{"compound": "Ni3AuSe", "space_group": "Pm-3m", "method": "SOGGA", "formation energy [eV per atom]": 0.42}
{"compound": "RbAg2AuSe2", "space_group": "C2/m", "method": "r2SCAN-L", "remark": "doubtful: it includes the strain energy of another functional's geometry", "formation energy [eV per atom]": -0.49}
{"compound": "LiGaSnSe4", "space_group": "Ama2", "method": "PBEsol", "formation energy [eV per atom]": -0.56}
{"compound": "SrCa3Ir2Ag2N2", "space_group": "Fmmm", "method": "WC", "remark": "doubtful: it includes the strain energy of another functional's geometry", "formation energy [eV per atom]": -0.59}
{"compound": "V3Co4Ge4", "space_group": "Immm", "method": "r2SCAN", "formation energy [eV per atom]": -0.11}
{"compound": "Ag2NiSn", "space_group": "P4/nmm", "method": "vdW-DF-C09", "formation energy [eV per atom]": -0.01}
{"compound": "Ni4Cu3Zn", "space_group": "I4/mmm", "method": "MACE-MPA-0 (machine-learned potential)", "formation energy [eV per atom]": -0.01}
{"compound": "CoNiCu", "space_group": "I4mm", "method": "LDA", "remark": "doubtful: it includes the strain energy of another functional's geometry", "formation energy [eV per atom]": 0.08}
{"compound": "ScHSSe", "space_group": "Cmc2_1", "method": "HSE06+D3(BJ)", "remark": "doubtful: it includes the strain energy of another functional's geometry", "formation energy [eV per atom]": -1.34}
{"compound": "Ba3RuO5", "space_group": "Immm", "method": "PBEsol", "formation energy [eV per atom]": -2.22}
{"compound": "Ti6Sc2N", "space_group": "P-3m1", "method": "RPA@r2SCAN", "formation energy [eV per atom]": -0.38}
{"compound": "Ta2NbW8", "space_group": "C2/m", "method": "MS-PBEl", "remark": "doubtful: it includes the strain energy of another functional's geometry", "formation energy [eV per atom]": -0.08}
{"compound": "SnAu", "space_group": "Pm-3m", "method": "RPA@r2SCAN", "remark": "doubtful: it includes the strain energy of another functional's geometry", "formation energy [eV per atom]": 0.01, "lab value": "SnAu (hexagonal, P63/mmc): formation enthalpy = -30.5 kJ/mol (298 K)"}
{"compound": "Na2La2NCl5", "space_group": "I4/mmm", "method": "rev-vdW-DF2", "formation energy [eV per atom]": -1.82}
{"compound": "BaAg2SiS3Se", "space_group": "P2_1", "method": "vdW-DF-C09", "remark": "doubtful: it includes the strain energy of another functional's geometry", "formation energy [eV per atom]": -1.00}
{"compound": "Pd2AuAl", "space_group": "P4/mmm", "method": "PBEsol", "formation energy [eV per atom]": -0.63}